Computed values

[PET-MAD-S 1.6 (machine-learned potential)] Pb2Mo3C3Sn2 (P3m1) (remark: doubtful: it includes the strain energy of another functional's geometry): energy of formation = 0.50 eV/atom
[GGA-PBEsol] TaSiC2 (No. 186): energy of formation = 0.09 eV/atom
[GGA-PBE] NbSiC2 (No. 186): energy of formation = 0.03 eV/atom
[GGA-PBE] Hf3Zr3RuN7 (No. 107): energy of formation = -1.44 eV/atom
[PET-OMat-S (machine-learned potential)] Ag3BiS3 (No. 161): energy of formation = -0.15 eV/atom
[PET-MAD-S 1.6 (machine-learned potential)] LaRu3Si2 (No. 191): energy of formation = -0.67 eV/atom
[PET-OMAD-S (machine-learned potential)] TiWS3Se (No. 156) (remark: doubtful: it includes the strain energy of another functional's geometry): energy of formation = -0.99 eV/atom
[MACE-MPA-0 (machine-learned potential)] CSiO4 (No. 150): energy of formation = -1.79 eV/atom
[PET-MAD-S 1.6+D3(BJ) (machine-learned potential)] MgZn4SSe4 (Imm2): energy of formation = -1.02 eV/atom
[WC] ordered Ba0.5Sr0.5HfO3 (No. 38) (remark: doubtful: it includes the strain energy of another functional's geometry): energy of formation = -3.57 eV/atom
[PBE+SOC] Na2H2PCl (No. 6) (remark: doubtful: it includes the strain energy of another functional's geometry): energy of formation = -0.69 eV/atom
[r²SCAN] Ge6S5Se (No. 164) (remark: doubtful: it includes the strain energy of another functional's geometry): energy of formation = -0.16 eV/atom
[GGA-PBE] cubic VN: energy of formation = -1.19 eV/atom; vs observed: formation enthalpy -217.3 kJ/mol (B1)
[GGA-PBEsol] ScTaO4 (No. 115) (remark: doubtful: it includes the strain energy of another functional's geometry): energy of formation = -3.12 eV/atom
[PET-OMat-S (machine-learned potential)] TiWIn6 (No. 12): energy of formation = 0.26 eV/atom
[MACE-MPA-0+D3(BJ) (machine-learned potential)] Ruddlesden–Popper Li2SrTa2O7 (No. 139): energy of formation = -3.01 eV/atom